DFT results

At the DFT (LDA) level, a (11-20)-oriented surface of millerite (NiS) (film 4.7 angstroms in thickness) shows a work function φ of 5.1 eV.